crystal & space group & theory & density [g/cc] & E_coh [eV per atom] \\
\hline
Na3BO3 & P-1 & DFT-r2SCAN & 2.59 & 4.69 \\